HSE06 + spin-orbit coupling run on CsBeF3 (Pnma), electrons finished: 900 K Seebeck coefficient when doped to 1e+18 carriers per cubic centimeter = -555 μV K⁻¹, 900 K Seebeck coefficient when doped to 1e+19 carriers per cubic centimeter = -358 μV K⁻¹, 900 K Seebeck coefficient when doped to 1e+20 carriers per cubic centimeter = -173 μV K⁻¹
r2SCAN+U run on Sr3NiIrO6 (R-3c) finished: root-mean-square displacement of oxygen along the c axis at 298 K = 0.090 Å, O RMS displacement ⊥ c at 298 K = 0.086 Å
r2SCAN + spin-orbit coupling run on hexagonal tungsten carbide (remark: The undoped crystal's own electrons and holes change the coefficient by 10 μV/K or more up to 10²¹ per cm³ at 300 K, up to 10²¹ at 600 K and up to 10²¹ at 900 K, and the second set's often at heavier doping and lower temperature too. Those values hang on the overlap, and on giving electrons and holes the same relaxation time. r2SCAN can close a real gap. HSE06 gives these bands no gap) finished: intrinsic σ/τ along the a axis at 300 K = 160 ×10¹⁸ per Ω m s, intrinsic σ/τ along the a axis at 600 K = 160 ×10¹⁸ per Ω m s, intrinsic σ/τ along the a axis at 900 K = 170 ×10¹⁸ per Ω m s, c-axis electrical conductivity per relaxation time σ/τ of the undoped material at 300 K = 170 ×10¹⁸ per Ω m s, c-axis electrical conductivity per relaxation time σ/τ of the undoped material at 600 K = 170 ×10¹⁸ per Ω m s, c-axis electrical conductivity per relaxation time σ/τ of the undoped material at 900 K = 170 ×10¹⁸ per Ω m s
r2SCAN run on Ca4IrO6 (R-3c), at 300 K finished: median mean free path of heat-carrying phonons = 19 nm, median phonon group velocity (heat-carrying modes) = 3.1 km s⁻¹, median lifetime of heat-carrying phonons = 4.4 ps
r2SCAN+rVV10 run on Sr2MgAs2 (Cmc2_1) finished: V/N = 28.5 Å3/atom
r2SCAN+U and HSE06 run on Zn3CoFe8O16 (P-4m2) finished: highest longitudinal-optic (LO) polar mode frequency = 643 cm-1
r2SCAN + spin-orbit coupling run on TiRhAs (F-43m), holes in the valence band (remark: The undoped crystal's own electrons and holes change the coefficient by 10 μV/K or more up to 10¹⁸ per cm³ at 900 K, and the second set's often at heavier doping and lower temperature too. Those values hang on the gap, and on giving electrons and holes the same relaxation time. r2SCAN usually makes a gap too narrow. HSE06 gives these bands a gap of 1.59 eV) finished: 600 K Seebeck coefficient when doped to 1e+18 carriers per cubic centimeter = 680 μV K⁻¹, 600 K Seebeck coefficient when doped to 1e+19 carriers per cubic centimeter = 482 μV K⁻¹, 600 K Seebeck coefficient when doped to 1e+20 carriers per cubic centimeter = 291 μV K⁻¹, 600 K Seebeck coefficient when doped to 1e+21 carriers per cubic centimeter = 134 μV K⁻¹
r2SCAN run on GeO2 (germanium dioxide) (Pna2_1) finished: average on-site force constant of Ge = 610 N/m, average on-site force constant of O = 315 N/m
r2SCAN run on Hf2FeNiBi2 (I-42d), at 300 K finished: 50% thermal conductivity accumulation frequency at 100 nm grain size = 84 cm-1, 90% thermal conductivity accumulation frequency at 100 nm grain size = 132 cm-1
r2SCAN run on BiCuO3 (P21/c), at 300 K finished: phonon frequency below which 50% of the heat is carried = 38 cm-1, phonon frequency below which 90% of the heat is carried = 161 cm-1
r2SCAN run on Fe3SnGe (R-3m) finished: mean phonon frequency ⟨ω⟩ for Fe atoms = 192 cm-1, mean phonon frequency ⟨ω⟩ for Sn atoms = 133 cm-1, mean phonon frequency ⟨ω⟩ for Ge atoms = 164 cm-1
r2SCAN + spin-orbit coupling run on La3PtGa5O14 (P321), electron carriers (remark: The electrons are so heavy that they may hop rather than move in bands, which the calculation assumes) finished: 300 K Seebeck coefficient when doped to 1e+18 carriers per cubic centimeter = -716 μV K⁻¹, 300 K Seebeck coefficient when doped to 1e+19 carriers per cubic centimeter = -517 μV K⁻¹, 300 K Seebeck coefficient when doped to 1e+20 carriers per cubic centimeter = -319 μV K⁻¹, 300 K Seebeck coefficient when doped to 1e+21 carriers per cubic centimeter = -124 μV K⁻¹